SevenNet-l3i5 (machine-learned potential) gives LiAg<sub>4</sub>Br<sub>5</sub> (space group I4/m, no. 87) a compression modulus of 37 GPa. PBEsol gives LaNiAl4Ge2 (space group R-3m) a compression modulus of 90 GPa.